DFT results

Task: estimate the r²SCAN+rVV10 result for a two-dimensional crystal of In2SeS [R3m] (4 layers).
Answer: calculated direct gap Eg,dir 1.188 eV

Q: What does DFT-PBEsol give for a (010) slab of AlTaO4 [C2/c] (15.0 Å film)?
A: The calculated direct gap Eg,dir is 3.086 eV.